DFT results

VTa2C3 (space group Immm), (0 0 1) surface plane, film 9.3 angstroms in thickness | DFT-r2SCAN | computed Eg: 0.00 eV
Ba2H3NSe6 (space group P-62m) | HSE06@PBE | computed Eg: 0.80 eV